DFT-PBEsol gives the (100) FrNa₂P surface (space group Pmmn) (film thickness 5.0 Å) a surface energy σ of 0.28 J/m². DFT-r2SCAN gives the (001) GdRu₂B₂ surface (space group Fddd) (film thickness 4.9 Å) (remark: doubtful: it includes the strain energy of another functional's geometry) a surface energy σ of 2.22 J/m². r2SCAN+rVV10 gives the (10-11) Ti₆Ni₇ surface (space group R-3m) (film thickness 8.1 Å) a surface energy σ of 2.76 J/m². DFT-PBEsol predicts that the (100) surface of Cs2CaCl2I2 (space group I4/mmm) (13.5 Å film) has a surface energy σ of 0.19 J/m².